Simulation summary

PBEsol predicts that ε-Bi2O3 (ε_biax = -1.2% in the (001) plane) has a theoretical E_gap of 2.1 eV. Experiment gives unstrained Bi2O3 (P21/c) a band gap of 2.8 eV (approximate).